First-principles data

## C8H21NO4Se [P-1]
r²SCAN+D3(BJ) results
remark: doubtful
directionally averaged hole effective mass (harmonic mean): 3.360 m_e